Calculated properties

BEEF-vdW on rev-vdW-DF2 geometries predicts that an ordered monolayer of the alcohol C8H18O (R-OH → RO* + H*, R = octyl, H* on a surface anion) on pristine GaN(10-10) (remark: not checked against measurements; a small difference, which magnifies errors) has a reaction energy ΔEr per molecule inserted into the monolayer (from 2.43 to 3.04 molecules/nm², negative if downhill) of -3.2 eV and a reaction energy ΔEr per molecule inserted into the monolayer (from 3.04 to 4.06 molecules/nm², negative if downhill) of -2.5 eV.

binary-encounter-Bethe (BEB) theory on G0W0 levels//ωB97X-D3(BJ) predicts that gaseous ZrS (name: zirconium monosulfide) (remark: not checked against measurements; a ground state's spin is unsure; spin-contaminated) has an electron-impact total ionization cross section (TICS) at 8 eV of 0.423 Å², an electron-impact total ionization cross section (TICS) at 10 eV of 1.49 Å², an electron-impact total ionization cross section (TICS) at 12 eV of 3.28 Å², an electron-impact total ionization cross section (TICS) at 15 eV of 5.48 Å², an electron-impact total ionization cross section (TICS) at 20 eV of 7.91 Å² and an electron-impact total ionization cross section (TICS) at 30 eV of 10.3 Å².

HSE06 gives an N vacancy complexed with added hydrogen near the interface of a Si2N2O film with its Si(001) substrate (in the silicon, 0.2 Å away from interface 1) (remark: one site in one model; the defect moves or rebonds away from this site) a net spin polarization N↑ − N↓ in charge state 0 of 0.00 μB, a length of the shortest bond formed by the H atom, with Si, charge state 0 of 1.480 Å and an IAO charge of the H atom, charge state 0 of -0.12 e.

r2SCAN-D4//ωB97X-D3(BJ) gives the pre-reactive complex for the silylation reaction MoBr4 + SiH2Cl2 → Mo(SiHCl2)Br3 + HBr in the gas phase (triplet state) (remark: not checked against measurements) a ΔH(298 K) relative to separated reactants of -3.3 kJ/mol.

DD-r2SCAN predicts that an aluminum-on-scandium substitution in cubic Sc2O3 (Sc site with 6 O ligands, mean bond length 2.12 Å, net spin moment 0 μB when the charge is 0 and 1 μB when it is -1) (remark: from an extrapolated curve; such values missed their lab check) has a Franck–Condon energy EFC in final charge state -1, from the ground-state geometry of initial charge state 0 of 1.28 eV and a Huang–Rhys factor S for relaxation in charge state -1 from the geometry of charge state 0 of 27.

DD-PBE0 on HSE06 geometries gives the tin-magnesium pair (Sn(Si)–Mg(Si)) in quartz (SiO2) [P3_221, no. 154] (charge -1, spin 1/2, about C1 symmetry, nucleus: Si with 4 O at 1.61 to 1.62 Å, 5.42 Å from the atom with the most spin) (remark: HSE06, which gave the structure, may spread the hole too far; the isotropic part lacks core polarization) a ²⁹Si Fermi contact term of 0.56 MHz and a silicon-29 dipolar hyperfine coupling constant (A∥ − A_iso)/2 of -0.17 MHz.

r2SCAN+rVV10 with PBEsol's Born charges and ε∞ predicts that rutile-phase TiO2 containing 1 In and 1 Ta in place of Ti atoms per 16 formula units (Cm symmetry, lowest in energy of the configurations tested, zero-stress cell, axes as in ideal rutile (a ≤ b), single domain at constant strain and 0 K) (remark: this method missed its lab check; the rutile cell can't hold a distortion that may lower it; functionals disagree on how polar it is; the cell is polar, so this may be a frozen ferroelectric's response; undoped rutile TiO2 comes out much too soft) has an effective k value along b over ±1 MV/cm of 198, an induced polarisation along the b axis at 1 MV/cm, in the stiffer sense of 17.41 μC/cm², a stored energy density at 1 MV/cm along the b axis for the stiffer field polarity of 6.93 J/cm³, an induced polarization ΔP at E = 1 MV/cm in the more polarizable sense of b of 17.47 μC/cm² and a dielectric energy density at 1 MV/cm applied in the more easily polarised sense of the b axis of 6.93 J/cm³.

r2SCAN molecular dynamics gives one impact of a neutral 15 eV Ar atom on monolayer WS2 (incident along the normal, aimed at a point 0.1 Å from the middle of the widest gap between the top atoms, trajectory axis 1.73 Å from a surface-top S and 1.87 Å from another surface-top S, slab temperature 0 K) (remark: not checked against measurements; one trajectory, not a mean) a residual broken-bond count in the slab of 0.00.

r2SCAN+rVV10 predicts that Ru₁ on 1.5% biaxially strained (tensile) monolayer WSe2 (remark: this method missed its lab check on barriers) has a hopping barrier along the easiest diffusion direction of 1.019 eV.

r2SCAN predicts that a tellurium-on-arsenic substitution in GaAs (defect charge of +1) (remark: such values missed their lab check; one k-point can split like atoms by about 0.3 eV) has an As 3d binding-energy shift from the defect-free crystal in the initial-state approximation (average of 2 atoms 4.0 Å from the defect center) of 0.27 eV and an As 3d binding-energy shift from the defect-free crystal in the initial-state approximation (average of 9 atoms 4.1 Å from the defect center) of 0.27 eV.

rev-vdW-DF2 gives an ordered monolayer of the sulfonic acid C18H38O3S (R-SO3H → RSO3* + ½ H2, R = octadecyl) on unmodified silver (111) (3.97 molecules/nm², 2 per cell) (remark: this kind of calculation missed its lab check) a d_SAM (top uncoated-surface atom to top adsorbate atom, excl. H) of 18.8 Å.

optB88-vdW//rev-vdW-DF2 predicts that MoH2(NH3)Cp2 adsorbed on Mo/N-terminated β-Mo2N(001) (remark: the same calculation in rev-vdW-DF2 missed its lab check; an adsorbate's ring lies on the surface, and has nearly left its metal) has a formation energy (reference phases: Mo(s), CH4(g), NH3(g), H2(g)) of 7.46 eV.

TASK predicts that H_i near Al2O3/In-terminated InAs(001) (2.1 Å into the InAs from interface 2, the lower cation-terminated (001) face of InAs against Al2O3, bonded to 1 As at charge +1, bonded to 1 In at charge -1) (remark: one site in one model; one charge is only metastable; includes a wider rearrangement of the stack; not converged with the cell's size; a charge may be bound only by the small cell; the same calculation in HSE06 missed its lab check) has a (+1/0) charge transition level above the VBM of InAs of 0.98 eV.

harmonic transition-state theory on rev-vdW-DF2 gives the reaction Ru(C6H6)(chd)* → Ru(chd)* + C6H6* on Al-terminated RuAl(100) precovered with 6.2 CH3 per nm² (1.61 nm² cell, chd: 1,3-cyclohexadiene) (remark: this method missed its lab check on clean surfaces' barriers; may be too fast, as any rise to the separated fragments isn't counted) a lg(k_fwd/s⁻¹) at 200 °C of -6.8, a lg(k_fwd/s⁻¹) at 300 °C of -3.5, a lg(k_fwd/s⁻¹) at 400 °C of -1.2 and a log10 of the reactive sticking coefficient at 300 °C, neglecting site blocking by the layer of -14.8.

r2SCAN predicts that a Ga atom (bonded to 4 O; to 5 O without the defect; 2.38 Å from the defect) at an O vacancy (charge +2; the missing O was bonded to 2 Ga and 1 Zn; nearest metals Ga at 1.6 Å, Ga at 2.4 Å, Zn at 2.7 Å, Ga at 3.0 Å and Ga at 3.5 Å) in a-InGaZnO (In:Ga:Zn = 1:4:1) (remark: such values missed their lab check; a learned potential made the glass; includes a lasting rearrangement of the glass) has a C_Q (e²qQ/h) of ⁷¹Ga of -11.3 MHz and an EFG asymmetry parameter η of 0.81.

HISS gives a nitrogen-on-oxygen substitution in orthorhombic HfO2 [Pca2_1, no. 29] (O site with 3 Hf ligands, mean bond length 2.10 Å, net spin moment 0 μB when the charge is +3 and 1 μB when it is +2) (remark: it has rearranged away from the named sites; this method missed its lab check) a (+2/+3) triple donor level above the valence band of 2.07 eV and a (+2/+3) triple donor level below the conduction band of 4.90 eV.

r2SCAN gives Al on Si's site with added H near the interface of SiO2 on the polar faces of 4H-SiC (5.9 Å into the 4H-SiC from interface 1, the Si face, (0001), of 4H-SiC against SiO2) (remark: one site in one model; shallow levels aren't counted) a most stable charge state from the VBM to the CBM of 4H-SiC of 0.00 e.

PBEsol on HSE06 geometries gives Ga on Hf's site next to a vacancy of O in HfZrO4 [Pc] (polar orthorhombic phase, Hf and Zr in alternate (001) planes, charge +2, spin 1/2, on the O site with 2 Hf and 1 Zr at a mean 2.11 Å, about C1 symmetry, nucleus: O with 1 Ga at 2.01 Å, 1 Zr at 2.32 Å and 1 Hf at 2.41 Å, with the most spin) a ¹⁷O A_iso of -28.0 MHz, an anisotropic part b of the ¹⁷O hyperfine interaction (A∥ = a_iso + 2b) of -93.3 MHz, a ¹⁷O quadrupolar coupling constant CQ of -8.37 MHz and a ∫(ρ↑ − ρ↓) dV over the atom's Voronoi cell of 0.631 electrons.

DD-r2SCAN predicts that the calcium-calcium pair (Ca(Al)–Ca(Al)) in alpha-Al2O3 [R-3c, no. 167] (minimum-energy configuration at every charge state) (remark: the pair may not be bound; not checked against measurements) has a minimum principal component of the elastic dipole tensor, charge state -2, Fermi level at the valence band maximum (positive for expansion) of 19.9 eV, a second-largest principal value of the elastic dipole tensor Pij at q = -2 with the Fermi level at the valence band edge (positive sign for expansion) of 54.4 eV and a highest elastic dipole principal value for the defect with charge -2, Fermi level at the top of the valence band (expansion positive) of 58.0 eV.

rev-vdW-DF2 gives MnP-type RhSi(011), Si termination, with H in a subsurface interstitial site (axes b < a < c, weakest-bound H of an adlayer of 10.1 atoms/nm² (8 per cell) moved below the surface to its most stable site 2.15 to 4.3 Å deep, other H atoms left on the surface) a lowest of the three vibrational frequencies of H (host atoms fixed) of 756 cm-1, a middle of the three vibrational frequencies of H (host atoms fixed) of 881 cm-1 and a vibrational wavenumber of H in the frozen host (highest of its three modes) of 934 cm-1.

PBEsol predicts that an isolated C adatom on Zr(0001) (remark: the same calculation in r2SCAN+rVV10 missed its lab check on barriers; the adatom is metastable, as it's lower once it enters or rearranges the surface; it may sink or react before it hops) has a hopping barrier along the easiest diffusion direction of 0.756 eV.

HSE06 predicts that an In vacancy near the Al2O3/As-terminated In0.5Ga0.5As(001) interface (5.4 Å deep in In0.5Ga0.5As at the lower interface 2, As-terminated In0.5Ga0.5As(001)/Al2O3, 4 As neighbours) (remark: one site in one model; a metastable level; the defect moves or rebonds away from this site; this method missed its lab check) has a (+3/+2) charge transition level above the VBM of In0.5Ga0.5As of 0.03 eV, a conduction band minimum of In0.5Ga0.5As minus the (+3/+2) charge transition level of 0.48 eV, an ε(+3/+2) − E_VBM, a-Al2O3 of 3.62 eV, a trap depth below the conduction band of amorphous Al2O3, +3/+2 transition of 1.82 eV, a (+1/0) charge transition level above the VBM of In0.5Ga0.5As of 0.49 eV and a conduction band minimum of In0.5Ga0.5As minus the (+1/0) charge transition level of 0.03 eV.

RPBE on r2SCAN geometries predicts that vacancy-assisted palladium migration in tetragonal Ru2Al3 [I4/mmm, no. 139] (substitutional on the Ru site, paired with V_Ru) (remark: not checked against measurements) has a vacancy–solute binding energy, positive for attraction of 0.17 eV.

RPBE on rescaled r2SCAN geometries predicts that a free-standing 1.3 nm thick (110) film of Al3Sc [Pm-3m] (9 atomic layers, both faces Al-terminated, with 4.2 N atoms/nm² adsorbed in an ordered layer on the top face, 300 K, current along [1-10]) (remark: not checked against measurements) has a width-normalised ballistic conductance for a chemical potential shift of -0.2 eV of 4.22 G₀/nm, a width-normalised ballistic conductance for a chemical potential shift of -0.1 eV of 4.68 G₀/nm, a width-normalised ballistic conductance for a chemical potential shift of +0.1 eV of 4.78 G₀/nm and a width-normalised ballistic conductance for a chemical potential shift of +0.2 eV of 4.84 G₀/nm.